Relaxed structures from a DFT study of these cases, among others:
- the reaction N(surface) + 2 H2O(g) → 2 O(surface) + NH3(g) + 1/2 H2(g) on initially bare ZrN(100), after replacing 1.2 N per nm² by 2 O each
- the reaction N(surface) + O2(g) → 2 O(surface) + 1/2 N2(g) on initially bare ZrN(100), after replacing 1.2 N per nm² by 2 O each
- the removal of one surface atom as Zr(g) on initially bare ZrN(100), after replacing 1.2 N per nm² by 2 O each
- the removal of one surface atom as ZrO2(g) on initially bare ZrN(100), after replacing 1.2 N per nm² by 2 O each
- the removal of one surface atom as NO(g) on initially bare ZrN(100), after replacing 1.2 N per nm² by 2 O each
- the removal of one surface atom as Zr(g) on bare ZrN(100)
- the reaction N(surface) + 2 H2O(g) → 2 O(surface) + NH3(g) + 1/2 H2(g) on initially bare ZrN(100), after replacing 2.4 N per nm² by 2 O each
- the reaction N(surface) + O2(g) → 2 O(surface) + 1/2 N2(g) on initially bare ZrN(100), after replacing 2.4 N per nm² by 2 O each

They can include metastable forms and reference structures, such as a clean host or a free molecule. Learned potentials proposed many of the starting structures, and made any amorphous part.

The surface at one coverage (N31O2Zr32), relaxed in r2SCAN+rVV10 with the first 32 atoms held:
65
Lattice="9.1544 0 0 0 9.1544 0 0 0 26" pbc="T T F"
N 0 0 2
Zr 2.289 0 2
N 4.577 0 2
Zr 6.866 0 2
Zr 0 2.289 2
N 2.289 2.289 2
Zr 4.577 2.289 2
N 6.866 2.289 2
N 0 4.577 2
Zr 2.289 4.577 2
N 4.577 4.577 2
Zr 6.866 4.577 2
Zr 0 6.866 2
N 2.289 6.866 2
Zr 4.577 6.866 2
N 6.866 6.866 2
Zr 0 0 4.289
N 2.289 0 4.289
Zr 4.577 0 4.289
N 6.866 0 4.289
N 0 2.289 4.289
Zr 2.289 2.289 4.289
N 4.577 2.289 4.289
Zr 6.866 2.289 4.289
Zr 0 4.577 4.289
N 2.289 4.577 4.289
Zr 4.577 4.577 4.289
N 6.866 4.577 4.289
N 0 6.866 4.289
Zr 2.289 6.866 4.289
N 4.577 6.866 4.289
Zr 6.866 6.866 4.289
Zr 0.007 6.859 6.506
Zr 6.859 0.007 6.58
N 9.146 0.006 6.607
Zr 0.007 2.321 6.593
N 2.301 2.28 6.598
Zr 4.591 2.275 6.559
N 6.869 2.301 6.596
Zr 2.263 4.603 6.55
N 4.585 4.565 6.598
Zr 6.911 4.592 6.582
Zr 4.544 6.859 6.593
N 6.86 6.874 6.607
Zr 2.274 9.11 6.582
N 4.565 9.152 6.596
N 0.011 4.6 6.709
N 2.266 6.855 6.709
O 8.974 7.047 8.635
Zr 2.336 2.256 8.748
N 2.432 4.434 8.699
Zr 4.61 4.529 8.748
Zr 9.127 0.119 8.757
Zr 6.868 2.299 8.774
Zr 6.747 6.893 8.757
Zr 4.567 9.153 8.774
N 6.863 0.003 8.925
N 4.596 2.27 8.914
N 6.936 4.629 8.918
N 2.237 9.085 8.918
N 0.038 2.345 8.971
Zr 0.101 4.591 9.019
Zr 2.274 6.764 9.019
N 4.521 6.828 8.971
O 1.087 5.779 10.354

The surface at one coverage (N30O4Zr32), relaxed in r2SCAN+rVV10 with the first 32 atoms held:
66
Lattice="9.1544 0 0 0 9.1544 0 0 0 26" pbc="T T F"
N 0 0 2
Zr 2.289 0 2
N 4.577 0 2
Zr 6.866 0 2
Zr 0 2.289 2
N 2.289 2.289 2
Zr 4.577 2.289 2
N 6.866 2.289 2
N 0 4.577 2
Zr 2.289 4.577 2
N 4.577 4.577 2
Zr 6.866 4.577 2
Zr 0 6.866 2
N 2.289 6.866 2
Zr 4.577 6.866 2
N 6.866 6.866 2
Zr 0 0 4.289
N 2.289 0 4.289
Zr 4.577 0 4.289
N 6.866 0 4.289
N 0 2.289 4.289
Zr 2.289 2.289 4.289
N 4.577 2.289 4.289
Zr 6.866 2.289 4.289
Zr 0 4.577 4.289
N 2.289 4.577 4.289
Zr 4.577 4.577 4.289
N 6.866 4.577 4.289
N 0 6.866 4.289
Zr 2.289 6.866 4.289
N 4.577 6.866 4.289
Zr 6.866 6.866 4.289
Zr 6.807 0 6.538
Zr 4.584 2.225 6.519
Zr 4.584 6.93 6.519
Zr 2.355 0 6.604
N 4.582 0 6.601
N 9.149 0 6.609
N 2.3 2.286 6.608
Zr 9.143 2.28 6.582
Zr 2.278 4.577 6.582
N 4.571 4.577 6.639
Zr 6.858 4.577 6.572
N 9.143 4.577 6.582
N 2.3 6.868 6.608
Zr 9.143 6.874 6.582
N 6.855 2.294 6.703
N 6.855 6.861 6.703
N 6.924 0 8.685
O 4.485 2.428 8.697
Zr 4.523 4.577 8.748
O 4.484 6.727 8.697
Zr 0.028 0 8.761
Zr 2.195 2.244 8.765
Zr 0.038 4.577 8.772
Zr 2.195 6.91 8.765
N 2.33 0 8.945
N 2.33 4.577 8.93
N 6.812 4.577 8.897
Zr 6.965 2.318 8.993
N 9.151 2.281 8.97
Zr 6.965 6.837 8.993
N 9.151 6.874 8.971
Zr 5.188 0 9.809
O 5.995 1.551 10.651
O 5.997 7.605 10.651

The surface at one coverage (N28O8Zr32), relaxed in r2SCAN+rVV10 with the first 32 atoms held:
68
Lattice="9.1544 0 0 0 9.1544 0 0 0 26" pbc="T T F"
N 0 0 2
Zr 2.289 0 2
N 4.577 0 2
Zr 6.866 0 2
Zr 0 2.289 2
N 2.289 2.289 2
Zr 4.577 2.289 2
N 6.866 2.289 2
N 0 4.577 2
Zr 2.289 4.577 2
N 4.577 4.577 2
Zr 6.866 4.577 2
Zr 0 6.866 2
N 2.289 6.866 2
Zr 4.577 6.866 2
N 6.866 6.866 2
Zr 0 0 4.289
N 2.289 0 4.289
Zr 4.577 0 4.289
N 6.866 0 4.289
N 0 2.289 4.289
Zr 2.289 2.289 4.289
N 4.577 2.289 4.289
Zr 6.866 2.289 4.289
Zr 0 4.577 4.289
N 2.289 4.577 4.289
Zr 4.577 4.577 4.289
N 6.866 4.577 4.289
N 0 6.866 4.289
Zr 2.289 6.866 4.289
N 4.577 6.866 4.289
Zr 6.866 6.866 4.289
Zr 6.809 0.049 6.471
Zr 4.617 2.227 6.54
Zr 9.127 2.275 6.529
Zr 4.56 6.949 6.534
Zr 2.348 0.028 6.602
N 4.578 0.004 6.569
N 6.874 2.261 6.643
Zr 6.876 4.495 6.587
N 0.009 4.558 6.581
Zr 2.293 4.585 6.557
N 4.585 4.582 6.644
Zr 0.006 6.885 6.6
N 6.851 6.858 6.625
N 0 0.015 6.715
N 2.311 2.307 6.682
N 2.302 6.888 6.685
O 6.851 8.985 8.591
O 0.207 2.387 8.67
Zr 4.65 4.603 8.749
Zr 9.104 4.676 8.745
Zr 6.924 6.793 8.745
N 2.218 0.047 8.832
O 4.535 2.439 8.806
O 4.626 6.705 8.762
N 2.332 4.579 8.883
N 6.818 4.623 8.911
Zr 9.123 0.007 8.957
Zr 2.259 2.423 9.008
Zr 2.164 6.813 9.005
N 9.101 6.937 8.979
Zr 6.372 1.42 9.69
O 8.094 0.989 10.47
Zr 3.222 0.043 10.687
O 5.185 0.405 10.805
O 2.404 1.82 10.915
O 2.55 7.375 10.924

The surface at one coverage (N26O12Zr32), relaxed in r2SCAN+rVV10 with the first 32 atoms held:
70
Lattice="9.1544 0 0 0 9.1544 0 0 0 26" pbc="T T F"
N 0 0 2
Zr 2.289 0 2
N 4.577 0 2
Zr 6.866 0 2
Zr 0 2.289 2
N 2.289 2.289 2
Zr 4.577 2.289 2
N 6.866 2.289 2
N 0 4.577 2
Zr 2.289 4.577 2
N 4.577 4.577 2
Zr 6.866 4.577 2
Zr 0 6.866 2
N 2.289 6.866 2
Zr 4.577 6.866 2
N 6.866 6.866 2
Zr 0 0 4.289
N 2.289 0 4.289
Zr 4.577 0 4.289
N 6.866 0 4.289
N 0 2.289 4.289
Zr 2.289 2.289 4.289
N 4.577 2.289 4.289
Zr 6.866 2.289 4.289
Zr 0 4.577 4.289
N 2.289 4.577 4.289
Zr 4.577 4.577 4.289
N 6.866 4.577 4.289
N 0 6.866 4.289
Zr 2.289 6.866 4.289
N 4.577 6.866 4.289
Zr 6.866 6.866 4.289
N 0 0.004 6.534
Zr 0 2.293 6.529
N 0 4.575 6.534
Zr 2.229 4.582 6.533
Zr 6.926 4.582 6.532
Zr 0 6.862 6.513
Zr 2.216 9.152 6.528
Zr 6.938 9.152 6.529
Zr 4.577 2.276 6.643
N 4.577 4.577 6.632
Zr 4.577 6.868 6.606
N 4.577 9.145 6.589
N 2.28 2.29 6.723
N 6.874 2.29 6.723
N 2.285 6.866 6.709
N 6.87 6.866 6.709
O 2.382 4.597 8.726
O 6.772 4.594 8.726
O 2.388 9.124 8.715
O 6.767 9.121 8.715
O 0 2.299 8.759
O 0 6.868 8.752
Zr 4.577 0.019 8.854
N 4.577 2.3 8.889
Zr 4.577 4.533 8.946
N 4.577 6.847 8.891
Zr 2.072 2.314 9.017
Zr 7.083 2.318 9.018
Zr 2.05 6.879 9.018
Zr 7.104 6.881 9.018
O 2.579 2.319 10.881
O 6.576 2.319 10.881
O 4.577 4.781 10.946
O 2.539 6.94 10.866
O 6.615 6.94 10.866
Zr 4.577 2.01 11.034
Zr 4.577 6.865 11.01
O 4.578 9.111 11.024

The surface at one coverage (N24O16Zr32), relaxed in r2SCAN+rVV10 with the first 32 atoms held:
72
Lattice="9.1544 0 0 0 9.1544 0 0 0 26" pbc="T T F"
N 0 0 2
Zr 2.289 0 2
N 4.577 0 2
Zr 6.866 0 2
Zr 0 2.289 2
N 2.289 2.289 2
Zr 4.577 2.289 2
N 6.866 2.289 2
N 0 4.577 2
Zr 2.289 4.577 2
N 4.577 4.577 2
Zr 6.866 4.577 2
Zr 0 6.866 2
N 2.289 6.866 2
Zr 4.577 6.866 2
N 6.866 6.866 2
Zr 0 0 4.289
N 2.289 0 4.289
Zr 4.577 0 4.289
N 6.866 0 4.289
N 0 2.289 4.289
Zr 2.289 2.289 4.289
N 4.577 2.289 4.289
Zr 6.866 2.289 4.289
Zr 0 4.577 4.289
N 2.289 4.577 4.289
Zr 4.577 4.577 4.289
N 6.866 4.577 4.289
N 0 6.866 4.289
Zr 2.289 6.866 4.289
N 4.577 6.866 4.289
Zr 6.866 6.866 4.289
Zr 6.894 0.05 6.544
O 2.286 2.284 6.548
Zr 4.646 2.338 6.54
Zr 6.817 4.538 6.524
Zr 2.356 4.653 6.512
Zr 4.546 6.831 6.544
Zr 0.044 6.92 6.532
N 0.006 0.016 6.598
Zr 9.071 2.229 6.576
N 6.855 2.296 6.594
N 4.583 4.579 6.606
N 2.308 6.861 6.584
Zr 2.257 9.078 6.56
N 4.564 0.026 6.709
N 0.022 4.563 6.665
N 6.871 6.865 6.722
O 9.132 2.435 8.721
O 2.193 4.459 8.715
O 7.01 4.689 8.722
O 2.485 9.048 8.719
O 6.637 8.975 8.73
O 4.371 2.173 8.838
Zr 0.133 4.626 8.822
N 9.066 6.744 8.812
O 4.698 6.981 8.786
Zr 6.991 6.985 8.891
Zr 4.589 0.132 8.963
Zr 1.256 7.916 9.842
Zr 3.171 3.31 9.985
Zr 8.985 1.973 10.634
Zr 6.661 4.183 10.636
Zr 4.353 6.692 10.742
O 0.143 0.017 10.824
O 8.705 4.233 10.764
O 6.444 6.306 10.834
O 2.362 6.609 10.828
O 4.538 4.457 10.914
O 4.453 8.643 10.862
O 1.802 2.478 11.036
O 7.021 2.299 11.058
